Simulation summary

Crystal, System, Functional, Remark, Vertical emission energy if radiative (hole capture at charge +2) [eV], Vertical photoionization energy (hole release from charge +3) [eV]
monoclinic HfO₂, "Te substituting for O, O site, CN = 4 (Hf), d_avg = 2.20 Å, M = 1 μB (q = +3), 0 μB (q = +2), metastable at q = +2", DD-r²SCAN, it has rearranged away from the named sites; one charge is never the lowest (negative U); the host also self-traps holes; such values missed their lab check, 1.59, 4.21